DFT results

According to r2SCAN, NbZrHfN<sub>3</sub> (11-20) (P3m1, no. 156) (6.4-Å-thick slab) has a density of states N(E) averaged over approximately E<sub>F</sub> ± 0.2 eV of 0.503 states/eV per atom.
According to r2SCAN, ZnMgO<sub>2</sub> (10-10) (R-3m, no. 166) (3.5-Å-thick slab) has an E<sub>vac</sub> − E<sub>CBM</sub> of 3.68 eV.
At the PW91 level, θ-tantalum nitride (11-20) (5.9-Å-thick slab) shows a work function Φ of 3.98 eV. As measured, TaN (phase not stated) has a work function of 4.3 eV (film, approximate, gate metal).
According to r2SCAN+rVV10, In<sub>4</sub>Li<sub>5</sub> (P-3m1, no. 164) has a density of states N(E) averaged over approximately E<sub>F</sub> ± 0.4 eV of 0.165 states/eV per atom.
At the LDA level, LaH3 (Fm-3m) (remark: doubtful: it includes the strain energy of another functional's geometry) shows a ΔE<sub>f</sub> of -0.75 eV per atom.
According to PBE, Si<sub>3</sub>CGe<sub>2</sub> (11-20) (P3m1, no. 156) (3.6-Å-thick slab) (remark: doubtful: it includes the strain energy of another functional's geometry) has a surface energy σ of 0.44 J/m².
At the PBE level, Ni<sub>2</sub>CoSi<sub>6</sub> (I4/mmm, no. 139) shows a density of states N(E) averaged over approximately E<sub>F</sub> ± 0.2 eV of 0.150 states/eV per atom.
At the PBEsol level, Se substituting for Sb in In2PSb (R3m) (1 in 7) (remark: doubtful) shows a density of states N(E) averaged over approximately E<sub>F</sub> ± 0.4 eV of 0.120 states/eV per atom.
According to PBEsol, a neutral Ga vacancy (site 2 of 5) in InGa5N6 (P1) (24-atom cell) (remark: doubtful: it relaxed to a cell whose proportions differ from the given one's by over 8%) has a net spin magnetic moment per cell of 2.978 μB and a maximum atom-resolved spin moment of 0.485 μB.
According to r2SCAN, a (100) film of MnO2 (about 9 Å thick) (remark: not the ground state) has a maximum atom-resolved spin moment of 2.463 μB.
At the rev-vdW-DF2 level, titanium (P6/mmm, no. 191) shows a density of states N(E) averaged over approximately E<sub>F</sub> ± 0.2 eV of 1.018 states/eV per atom.
According to HSE06+D3(BJ), aluminum arsenide (110) (10.1-Å-thick slab) has an IP of 5.81 eV. As measured, AlAs (F-43m) has an ionisation energy of 6 eV.
According to PBE, the O<sub>C</sub> defect in rock-salt niobium monocarbide (Fm-3m, no. 225) (1/16 substitution) has a density of states N(E) averaged over approximately E<sub>F</sub> ± 0.4 eV of 0.340 states/eV per atom.
According to r2SCAN, SnPbSeS (C2, no. 5) (remark: doubtful: the cell and its end members may not have kept one structure) has an alloy formation enthalpy from the Pmm2 parent compounds PbSnS<sub>2</sub> and PbSnSe<sub>2</sub> of 3.339 meV per atom.
At the PBE+D3(BJ) level, a nanosheet of MoSeTe (C2/m, no. 12) (1L) shows a cleaving energy of 0.56 J/m².
At the PBE level, a (110)-oriented slab of RuHf (about 9 Å thick, with aluminum in place of the outermost hafnium) shows a work function Φ of 4.55 eV.
At the PBEsol level, In<sub>2</sub>NiCo (P4/mmm, no. 123) (remark: doubtful: it includes the strain energy of another functional's geometry) shows a ΔE<sub>f</sub> of 0.05 eV per atom.
At the PET-OMat-S (machine-learned potential) level, the (010) surface of Ba2InBi (Amm2) (10.6 Å film) shows a surface energy σ of 0.42 J/m².
At the PBE level, face-centered cubic cobalt (110) (15.0-Å-thick slab) shows a surface energy σ of 2.44 J/m². Measurements on Co (Fm-3m) find a mean surface energy of 2.282 J/m² (high temperature, near melting point).
At the PBE+D3 level, a sheet of InGaSeTe (R3m) (1 layer) shows a cleaving energy of 0.30 J/m².
At the r2SCAN level, InZnScO<sub>4</sub> (11-20) (R3m, no. 160) (5.1-Å-thick slab) shows an E<sub>vac</sub> − E<sub>CBM</sub> of 3.38 eV.
According to HSE06, the (11-20) surface of PbMgSeTe (R3m) (4.3 Å film) has an IP of 5.71 eV.
At the PBEsol level, NiPtGeSi (100) (Pmn2<sub>1</sub>, no. 31) (10.7-Å-thick slab) shows a mean nearest-neighbour distance of 2.338 Å, a film thickness measured between the outermost atomic centers of 9.033 Å and a smallest interatomic separation of 2.269 Å.
According to PBEsol, manganese phosphide (100) (Pnma, no. 62) (5.1-Å-thick slab) has a mean nearest-neighbour distance of 2.271 Å, a film thickness measured between the outermost atomic centers of 4.444 Å and a smallest interatomic separation of 2.257 Å.